DFT results

According to harmonic transition-state theory on r2SCAN+rVV10//rev-vdW-DF2, *CHNH2 → *CNH2 + *H over Ru(10-11) (remark: the same calculation in rev-vdW-DF2 missed its lab check on barriers) has a base-10 logarithm of the forward reaction rate constant in s⁻¹ at 200 °C of 11.0, a base-10 logarithm of the forward reaction rate constant in s⁻¹ at 300 °C of 11.4, a base-10 logarithm of the forward reaction rate constant in s⁻¹ at 400 °C of 11.8 and a log10 of the reverse rate coefficient in s⁻¹ per surface site at 300 °C, for unit coverages of the reacting species of 3.2.